Crystal & Symmetry & Case & experimental value & Theory & Remark & Result \\
\hline
Ru3CoNiCu5 & P4mm & at 8 GPa & - & PBEsol & - & volumetric mass density 10.64 g/cm³; average nearest-neighbor distance ⟨d$_{NN}$⟩ 2.479 Å; average distance from the Cu site to the atoms in its nearest-neighbour shell 2.651 Å \\
ordered GaSb$_{0.25}$As$_{0.75}$ & P6$_{3}$mc, no. 186 & at the lattice parameters of Ga$_{4}$SbP$_{3}$ & GaSb0.25As0.75 (alloy, F-43m): band gap 1.08 eV (film, 300 K, photoemission) & HSE06 & - & computed lowest direct band-gap energy E$_{dir}$ 1.223 eV \\
Pd3Hg4 & Immm & - & - & PBEsol & - & computed energy band gap 0.00 eV \\
Ta$_{5}$WRu$_{4}$ & P4/mmm, no. 123 & - & - & HSE06 & - & lowest optical phonon frequency at Γ (imaginary shown as negative) 52.23 1/cm \\
NiS$_{2}$F$_{2}$ & C2/m, no. 12 & - & - & HSE06 & doubtful: it includes the strain energy of another functional's geometry & E$_{f}$ -1.08 eV atom⁻¹ \\
Mo$_{5}$Ru$_{3}$Ni$_{2}$ & Cm, no. 8 & at p = 10 GPa & - & MACE-MPA-0 (machine-learned potential) & - & volume 13.7 Å³/atom \\
CdSe & Fm-3m & +0.75% uniaxial strain along [001] & - & WC & - & density of states within about 0.2 eV of the Fermi energy 0.330 states/eV per atom; Fermi-surface average of v$_{F}$ 4.059 10⁵ m/s \\
AgIrPt$_{4}$Al$_{8}$ & P2/m, no. 10 & - & - & PET-OMat-S (machine-learned potential) & - & lowest optical phonon frequency at Γ (imaginary shown as negative) 72.46 1/cm \\
Zr$_{2}$HgAl & P4/mmm, no. 123 & - & - & HSE06 & - & computed energy band gap 0.00 eV \\
SrCaZnS3 & Cmcm & - & - & PET-MAD-S 1.6 (machine-learned potential) & - & lowest optical phonon frequency at Γ (imaginary shown as negative) 57.01 1/cm \\
Al$_{5}$InSb$_{2}$As$_{4}$ & P3m1, no. 156 & - & - & PET-OMat-S+D3(BJ) (machine-learned potential) & - & G$_{VRH}$ 30.91 GPa; VRH-averaged elastic modulus E 79.38 GPa; C$_{11}$ 107.1 GPa; C$_{12}$ 39.03 GPa; C$_{13}$ 34.70 GPa; C$_{33}$ 120.3 GPa \\
ScHf$_{2}$Fe$_{9}$ & R-3m, no. 166 & - & - & MACE-MPA-0 (machine-learned potential) & - & E$_{f}$ -0.22 eV atom⁻¹ \\
D019 Ti$_{3}$In & P6$_{3}$/mmc, no. 194 & uniaxial [1-100] strain of -1% & - & r2SCAN & - & density of states within about 0.2 eV of the Fermi energy 0.867 states/eV per atom; strain energy E$_{s}$ 0.828 meV atom⁻¹; uniaxial normal stress (compression negative) -1.281 GPa \\
Sc$_{2}$IrCu & Fm-3m, no. 225 & - & - & PBEsol & - & E$_{f}$ -0.68 eV atom⁻¹ \\
Cu$_{2}$Zn$_{3}$Ga$_{3}$ & R32, no. 155 & at the lattice parameters of Ag$_{2}$Zn$_{3}$Ga$_{3}$ & - & PBEsol & - & density of states within about 0.2 eV of the Fermi energy 0.232 states/eV per atom \\
CoPtRh$_{3}$Al$_{3}$ & P4mm, no. 99 & - & - & PBEsol & - & C$_{44}$ 127.5 GPa; Poisson's ratio (Hill) 0.291; polycrystalline longitudinal elastic wave velocity v$_{l}$ 5.943 km/s; polycrystalline shear wave velocity 3.225 km/s; θ$_{D}$^el 455.8 K \\
Ba3RuSb2O6 & P-3m1 & - & - & rMS-RPBEl & doubtful: it includes the strain energy of another functional's geometry & E$_{f}$ -1.53 eV atom⁻¹ \\
CuTlSeS & P-4, no. 81 & - & - & r2SCAN & - & volume 23.9 Å³/atom \\
Ba$_{3}$PbS$_{4}$ & P4/mmm, no. 123 & - & - & PET-OMat-S (machine-learned potential) & - & C$_{44}$ 17.61 GPa; Poisson's ratio (Hill) 0.259; polycrystalline longitudinal elastic wave velocity v$_{l}$ 3.942 km/s; polycrystalline shear wave velocity 2.248 km/s; θ$_{D}$^el 234.0 K \\
C$_{6}$H$_{5}$FN$_{2}$ & P-1, no. 2 & at p = 4 GPa & - & HSE06+D3 & - & computed lowest direct band-gap energy E$_{dir}$ 4.446 eV \\
YMn3Ga9 & C2/m & -1.5% uniaxial strain along [001] & - & PET-OMat-S (machine-learned potential) & - & volume 15.9 Å³/atom \\
PdCo$_{2}$PtGe$_{2}$ & P3m1, no. 156 & - & - & HLE17 & - & density of states within about 0.2 eV of the Fermi energy 0.659 states/eV per atom \\
Co$_{3}$Ni$_{5}$Si$_{4}$ & P3m1, no. 156 & at the lattice parameters of Co$_{3}$Ni$_{5}$Ge$_{4}$ & - & PBEsol & - & density of states within about 0.4 eV of the Fermi energy 0.746 states/eV per atom; spin polarization P close to the Fermi level -4.91 %; max. atomic spin moment m$_{s}$ 0.266 μ_B \\
Fe2Ti3O8 & C2/m & - & - & PBEsol & - & volume 10.6 Å³/atom \\
FeCuSbAsS$_{6}$ & R3, no. 146 & - & - & PBEsol & - & density of states within about 0.2 eV of the Fermi energy 0.509 states/eV per atom; spin polarization P close to the Fermi level -0.32 %; max. atomic spin moment m$_{s}$ 0.311 μ_B \\
BaAl$_{2}$TiO$_{6}$ & R3, no. 146 & R3 ordering, 67% unlike pairs & - & MACE-MPA-0 (machine-learned potential) & - & G$_{VRH}$ 41.39 GPa; VRH-averaged elastic modulus E 109.5 GPa; highest phonon frequency at q = 0 for the cell used in the calculation 706.3 1/cm; energy difference ΔE with respect to the R-3 arrangement having 67% dissimilar-atom pairs -0.716 meV atom⁻¹; Poisson's ratio (Hill) 0.323; polycrystalline longitudinal elastic wave velocity v$_{l}$ 6.293 km/s \\
ordered Cd$_{0.5}$Hg$_{0.5}$Se & P-4m2, no. 115 & - & - & r2SCAN & - & bulk modulus B$_{0}$ 51 GPa \\
MoPt$_{4}$Ni$_{3}$ & I4/mmm, no. 139 & at p = 1.5 GPa & - & PBEsol & - & volume 13.3 Å³/atom \\
Ti$_{3}$Mo & Cmcm, no. 63 & - & - & LAK & doubtful: the average over energy may be far from the value at the Fermi level itself, and can even change the other way & density of states within about 0.2 eV of the Fermi energy 1.261 states/eV per atom \\
Cd3Zn2S2Te3 & Imm2 & - & - & LDA & - & volume 27.0 Å³/atom \\
PtTe$_{2}$O$_{6}$F$_{2}$ & P-3, no. 147 & - & - & r2SCAN+rVV10 & - & E$_{f}$ -0.96 eV atom⁻¹ \\
La$_{2}$GeBr$_{2}$ & P-3m1, no. 164 & - & - & vdW-DF-C09 & - & volume 31.8 Å³/atom \\